According to r2SCAN+rVV10, Sr3Al2As4 (C2/c) has a volume of 26.6 Å³/atom. According to r2SCAN, the (Si$_\text{i}$–Pt$_\text{Si}$) defect complex in diamond cubic silicon (Fd$\bar{3}$m) (remark: Pt_Si–Si_i(+1) has rearranged away from the named sites; Pt_Si–Si_i(0) has rearranged away from the named sites) has a transition level above valence band (+1/0) of -0.07 eV. At the r2SCAN level, the (10$\bar{1}$0) surface plane of In$_{3}$Ag$_{2}$PdLa$_{3}$ (P$\bar{6}$2m) (La termination above Ag) shows a work function of 2.73 eV. At the DD-RSH-CAM level, Li on Sr's site in SrMg2N2 (P-3m1) (remark: further charges may be stable) shows a transition level above valence band (0/-1) of 0.69 eV and a transition level below conduction band (0/-1) of 2.64 eV. According to HSE06, the (010) surface of BiCd2O2(AsO4) (Cmc21) (ending in 2 O over OAs, from the bulk band edges) has an ionization potential of 7.70 eV. According to r2SCAN with HSE06 band edges, a v$_\text{As}$ center in Mg$_{2}$CaAs$_{2}$ (P$\bar{3}$m1) (in the growth that favours it most) (remark: further charges may be stable) has a formation energy with Fermi level at valence band top (charge +2) of 0.15 eV, a formation energy with Fermi level at valence band top (charge +1) of 0.27 eV and a formation energy with Fermi level at valence band top (charge 0) of 2.15 eV. At the DD-RSH-CAM level, an Al$_\text{Zn}$ center in GaZn$_{2}$AgO$_{4}$ (I$\bar{4}$2m) (remark: further charges may be stable) shows a transition level above valence band (+1/0) of 2.69 eV and a transition level below conduction band (+1/0) of 0.03 eV. At the r2SCAN level, a v$_\text{P}$ (q = 0) center in BeGeP$_{2}$ (I$\bar{4}$2d) (P-rich) shows a formation energy of 2.75 eV. At the r2SCAN level, the (01$\bar{1}$2) surface plane of zinc germanium arsenide (R3m) (half a layer of Zn termination above 2 As) shows a work function of 5.05 eV. According to r2SCAN, the (0 0 1) surface plane of CuAg$_{2}$P$_{4}$O$_{12}$ (C2/c) (O termination above O and P) has a calculated gap at face of 1.13 eV. According to r2SCAN, a dilute Fe impurity in InCo$_{2}$Zr$_{2}$ (P4/mbm) (remark: it replaces Co; with a chemical potential of -0.11 eV for the replaced atom) has a heat of solution from its element of 0.40 eV. At the r2SCAN level, the (v$_\text{O}$–v$_\text{O}$) defect complex in sinoite (disilicon dinitride oxide) shows a binding energy (positive if they attract) (v_O(0) + v_O(+2) → v_O–v_O(+2)) of 0.05 eV, a binding energy (positive if they attract) (v_O(0) + v_O(0) → v_O–v_O(0)) of 0.12 eV, a binding energy (positive if they attract) (v_O(-1) + v_O(0) → v_O–v_O(-1)) of 0.66 eV and a binding energy (positive if they attract) (v_O(-1) + v_O(-1) → v_O–v_O(-2)) of 0.45 eV. At the DD-RSH-CAM level, Li on Zn's site in ZnSiSb2 (I-42d) shows a transition level above valence band (0/-1) of 0.01 eV and a transition level below conduction band (0/-1) of 1.07 eV. According to HSE06, the (110) surface of Zn2SnO4 (P4122) (ending in half a plane of Zn over ZnO, from the bulk band edges) has an ionization potential of 7.21 eV. Experimentally, Zn2SnO4 (Fd-3m) has an ionisation energy of 7.94 eV. According to DD-RSH-CAM, a H$_\text{i}$ center in Zr$_{2}$ON$_{2}$ (P1) has a transition level above valence band (+1/-1) of 2.28 eV and a transition level below conduction band (+1/-1) of 0.66 eV. According to r2SCAN, the (1 0 0) surface plane of Sr$_{7}$GeN$_{6}$ (Pbcn) (Sr termination above Sr and N, from the bulk band edges) has an electron affinity of 0.26 eV. According to r2SCAN+U, the (1 1 1) surface plane of double perovskite MoMnBa$_{2}$O$_{6}$ (half a layer of Mn termination above BaO$_{3}$, from the bulk band edges) has an ionization potential of 3.45 eV. At the r2SCAN+rVV10 with HSE06 band edges level, Ga vacancy in Ga4AlSb5 (R3m) (site 3a at 0 0 0) (remark: further charges may be stable) shows a unpaired electrons (charge -2) of 1 and a unpaired electrons (charge -3) of 0.00. According to r2SCAN, a random solid solution of Sc$_{0.25}$Gd$_{0.75}$AlO$_{3}$ (Pnma) has a mixing energy of 23.8 meV/atom, an interaction parameter of 0.634 eV per shared site, a net spin moment of 0.00 μB/atom, a density of 6.68 g/cm³ and a volume above Vegard's law of 0.6 %. According to r2SCAN, the (0 1 0) surface plane of silver(I) sulfide (Cmcm) (S termination above Ag, from the bulk band edges) has an ionization potential of 6.11 eV. At the r2SCAN+rVV10 with HSE06 band edges level, a H$_\text{i}$ center in Ti$_{2}$RbBr$_{9}$ (P2/c) shows a unpaired electrons (charge +1) of 0.00, a unpaired electrons (charge 0) of 1 and a unpaired electrons (charge -1) of 2. At the r2SCAN level, the (1 0 0) surface plane of In$_{2}$Rh$_{2}$Ca (P4/mbm) (half a layer of Ca termination above RhIn) shows a tensile surface stress averaged over directions of 1.3 N/m. At the r2SCAN level, the (Zr$_\text{Ga}$–S$_\text{O}$) defect complex in beta-gallia shows a metastable transition level above valence band (+4/+3) of -0.26 eV, a metastable transition level above valence band (+3/+2) of 0.65 eV and a metastable transition level above valence band (+2/+1) of 0.16 eV. At the r2SCAN+rVV10 level, BaIr2F12 (P-1) shows a layer electron affinity of 7.64 eV, a layer thickness between outermost nuclei of 7.62 Å, a layer spacing in the crystal of 8.49 Å and a shortest contact between layers of 2.77 Å. At the r2SCAN level, the (0001) surface plane of NbHf$_{3}$C$_{2}$N$_{2}$ (R$\bar{3}$m) (half a layer of Hf termination above N) shows a tensile surface stress averaged over directions of 0.0 N/m. At the r2SCAN level, the (210) surface of Cs2RbYF6 (Fm-3m) (ending in F over RbYF2 and, on the other side, ending in F over 2 Cs) shows a filled surface states above valence top of 1.23 eV and a mean tensile surface stress averaged over directions of 0.2 N/m. At the HSE06 level, an In$_\text{Ag}$ center in InAgTeS (Cc) (remark: further charges may be stable) shows a transition level above valence band (+2/0) of 1.02 eV and a transition level below conduction band (+2/0) of 0.13 eV. At the r2SCAN+rVV10 with HSE06 band edges level, a N$_\text{Se}$ center in diindium triselenide (Cc) (site 4a at 0.14 0.27 0.9) (remark: further charges may be stable) shows a unpaired electrons (charge 0) of 1 and a unpaired electrons (charge -1) of 0.00. According to r2SCAN with HSE06 band edges, a H$_\text{i}$ center in GaZn$_{3}$AgS$_{5}$ (P1) (in the growth that favours it most) has a formation energy with Fermi level at valence band top (charge +1) of 0.39 eV and a formation energy with Fermi level at valence band top (charge -1) of 4.01 eV. At the r2SCAN with HSE06 band edges level, a Cu$_\text{Sn}$ center in rutile stannic oxide (P4$_{2}$/mnm) shows a unpaired electrons (charge +1) of 0.00, a unpaired electrons (charge 0) of 1 and a unpaired electrons (charge -1) of 2. At the r2SCAN level, the (010) surface of Bi3O5 (P-1) (ending in Bi over Bi, O and 2 O, from the bulk band edges) shows an electron affinity of 2.92 eV. At the r2SCAN level, the (001) surface of V2W2Mo3 (C2/m) (ending in V over W) shows a work function of 3.69 eV.